DFT results

Within r²SCAN, the (001) surface of RuAl2 [I4/mmm] (16.8 Å film) is found to have a mean distance to the nearest neighbour of 2.576 Å, a distance between the film's outermost nuclei of 15.23 Å and a shortest distance between two atoms of 2.564 Å.
Within GGA-PBEsol, BiInAu(11-20) surface [P6$_3$mc] (film thickness 4.5 Å) is found to have a mean distance to the nearest neighbour of 2.711 Å, a distance between the film's outermost nuclei of 2.777 Å and a shortest distance between two atoms of 2.687 Å.
Within GGA-PBEsol, a film, in (101) orientation, of W$_2$Ca$_3$N$_6$ (~8 Å thick, indexed on the ordered crystal's axes, outermost N replaced by P) is found to have a mean distance to the nearest neighbour of 2.038 Å, a height between the outermost atoms of 9.027 Å and a distance from a replaced site to the nearest atom of the rest of the film of 2.349 Å.
Ti$_2$Hf$_3$C$_2$N$_3$(010) surface [Imm2] (film thickness 4.5 Å) was studied in r²SCAN, where its mean distance to the nearest neighbour equals 2.151 Å, its distance between the film's outermost nuclei equals 2.518 Å and its shortest distance between two atoms equals 2.122 Å.
Within r²SCAN, TiTa$_4$C$_5$(001) surface [Immm] (film thickness 7.8 Å) is found to have a mean distance to the nearest neighbour of 2.151 Å, a distance between the film's outermost nuclei of 6.252 Å and a shortest distance between two atoms of 2.088 Å.
Within r²SCAN, the (101) surface of NiAuSn4 [P4/mmm] (7.4 Å film) is found to have a mean distance to the nearest neighbour of 2.714 Å, a distance between the film's outermost nuclei of 5.679 Å and a shortest distance between two atoms of 2.607 Å.
SnInI$_3$(110) surface [C2/m] (film thickness 8.6 Å) was studied in HSE, where its mean distance to the nearest neighbour equals 2.973 Å, its distance between the film's outermost nuclei equals 7.401 Å and its shortest distance between two atoms equals 2.891 Å.
The (100) surface of KNaEuNbO5 [P4/nmm] (8.5 Å film) was studied in GGA-PBEsol, where its mean distance to the nearest neighbour equals 2.075 Å, its distance between the film's outermost nuclei equals 9.400 Å and its shortest distance between two atoms equals 1.795 Å.
A (001) film of TiZnBi (about 14 Å thick ({001} on the underlying tetragonal axes), with Sb for the outermost Bi) was studied in GGA-PBEsol, where its mean distance to the nearest neighbour equals 2.773 Å, its height between the outermost atoms equals 10.98 Å and its distance from a replaced site to the nearest atom of the rest of the film equals 2.934 Å.
Bi$_2$InPd$_6$(10-10) surface [P-62m] (film thickness 6.5 Å) was studied in r²SCAN, where its mean distance to the nearest neighbour equals 2.691 Å, its distance between the film's outermost nuclei equals 4.440 Å and its shortest distance between two atoms equals 2.662 Å.
Sr$_3$As$_2$(100) surface [Immm] (film thickness 6.8 Å) was studied in r²SCAN, where its mean distance to the nearest neighbour equals 3.007 Å, its distance between the film's outermost nuclei equals 4.725 Å and its shortest distance between two atoms equals 2.938 Å.
Within GGA-PBEsol, a film, in (010) orientation, of FeMn$_5$ (thickness ≈ 11 Å, V substituted for the outermost Mn) is found to have a mean distance to the nearest neighbour of 2.386 Å, a height between the outermost atoms of 8.814 Å and a distance from a replaced site to the nearest atom of the rest of the film of 2.529 Å.
W$_4$TaTi(100) surface [Cmmm] (film thickness 6.7 Å) was studied in r²SCAN, where its mean distance to the nearest neighbour equals 2.683 Å, its distance between the film's outermost nuclei equals 4.515 Å and its shortest distance between two atoms equals 2.627 Å.
An atomically thin sheet of CdPbBr$_2$I$_2$ [C2/m] (number of layers: 2) was studied in r2SCAN+D3(BJ), where its mean distance to the nearest neighbour equals 2.923 Å, its height between the outermost atoms equals 10.26 Å and its mean spacing of the layers equals 6.651 Å.
Within HSE, Pb$_5$Se$_2$Te$_3$(100) surface [Immm] (film thickness 8.9 Å) (remark: doubtful: the cells may differ in a second way, such as a distortion that only some of them made, so their differences needn't come from the stated change) is found to have a mean distance to the nearest neighbour of 2.930 Å and a shortest distance between two atoms of 2.840 Å.
Ni$_2$CoTa(100) surface [I-4m2] (film thickness 3.6 Å) was studied in r²SCAN, where its mean distance to the nearest neighbour equals 2.367 Å, its distance between the film's outermost nuclei equals 2.284 Å and its shortest distance between two atoms equals 2.355 Å.
SnIrHf(110) surface [F-43m] (film thickness 11.1 Å) was studied in r²SCAN, where its mean distance to the nearest neighbour equals 2.658 Å, its distance between the film's outermost nuclei equals 9.113 Å and its shortest distance between two atoms equals 2.590 Å.
A (100) film of CaPd4In2 (about 8 Å thick (on the ordered crystal's own axes), with Tl for the outermost In) was studied in GGA-PBEsol, where its mean distance to the nearest neighbour equals 2.746 Å, its height between the outermost atoms equals 6.701 Å and its distance from a replaced site to the nearest atom of the rest of the film equals 2.830 Å.
Within GGA-PBEsol, Ni$_2$Co$_4$Fe(11-20) surface [R3m] (film thickness 3.7 Å) is found to have a mean distance to the nearest neighbour of 2.311 Å, a distance between the film's outermost nuclei of 2.387 Å and a shortest distance between two atoms of 2.223 Å.
Within r²SCAN, the (110) surface of WIr [P4/mmm] (5.8 Å film) is found to have a mean distance to the nearest neighbour of 2.702 Å, a distance between the film's outermost nuclei of 3.793 Å and a shortest distance between two atoms of 2.692 Å.
Within GGA-PBEsol, Al$_5$Co$_4$V(101) surface [P4/mmm] (film thickness 8.3 Å) is found to have a mean distance to the nearest neighbour of 2.421 Å, a distance between the film's outermost nuclei of 7.820 Å and a shortest distance between two atoms of 2.360 Å.
Within GGA-PBEsol, Cd$_2$Cu$_9$Pr(100) surface [P4/mbm] (film thickness 8.3 Å) is found to have a mean distance to the nearest neighbour of 2.530 Å, a distance between the film's outermost nuclei of 7.130 Å and a shortest distance between two atoms of 2.388 Å.
Ga$_2$Rh$_3$V(110) surface [P4/mmm] (film thickness 4.0 Å) was studied in r²SCAN, where its mean distance to the nearest neighbour equals 2.496 Å, its distance between the film's outermost nuclei equals 2.277 Å and its shortest distance between two atoms equals 2.416 Å.
An atomically thin sheet of Janus SnSSe (number of layers: 5) was studied in r2SCAN+D3(BJ), where its mean distance to the nearest neighbour equals 2.627 Å, its height between the outermost atoms equals 27.45 Å and its mean spacing of the layers equals 6.101 Å.
Within HSE, Fr$_2$TeS$_2$(110) surface [Cmc2$_1$] (film thickness 12.8 Å) is found to have a mean distance to the nearest neighbour of 2.880 Å, a distance between the film's outermost nuclei of 12.33 Å and a shortest distance between two atoms of 2.373 Å.
Within r²SCAN, AlZnBaSi$_2$(100) surface [I-4m2] (film thickness 4.4 Å) is found to have a mean distance to the nearest neighbour of 2.663 Å, a distance between the film's outermost nuclei of 3.094 Å and a shortest distance between two atoms of 2.391 Å.
Within GGA-PBEsol, Al$_5$Pd$_4$Co(110) surface [P4/mmm] (film thickness 6.3 Å) is found to have a mean distance to the nearest neighbour of 2.540 Å, a distance between the film's outermost nuclei of 4.353 Å and a shortest distance between two atoms of 2.362 Å.
Within HSE06+D3, an atomically thin sheet of YLiI$_4$ [P2/m] (1-layer) is found to have a mean distance to the nearest neighbour of 3.003 Å, a height between the outermost atoms of 3.589 Å, a lattice constant a of 4.326 Å and a lattice constant b of 7.443 Å.
Within r²SCAN, the (110) surface of CaNbRh2 [P4/mmm] (8.9 Å film) is found to have a mean distance to the nearest neighbour of 2.700 Å, a distance between the film's outermost nuclei of 7.751 Å and a shortest distance between two atoms of 2.519 Å.
Within r²SCAN, Ga$_2$Ca$_2$Sr(100) surface [I4/mmm] (film thickness 9.7 Å) is found to have a mean distance to the nearest neighbour of 2.863 Å, a distance between the film's outermost nuclei of 7.809 Å and a shortest distance between two atoms of 2.331 Å.
Within r²SCAN, the (100) surface of ScRhPtIn [I-4m2] (8.5 Å film) is found to have a mean distance to the nearest neighbour of 2.704 Å, a distance between the film's outermost nuclei of 7.170 Å and a shortest distance between two atoms of 2.554 Å.
An atomically thin sheet of TaSnTiS$_6$ [Cm] (number of layers: 2) was studied in r2SCAN+D3(BJ), where its mean distance to the nearest neighbour equals 2.450 Å, its height between the outermost atoms equals 8.710 Å and its mean spacing of the layers equals 5.820 Å.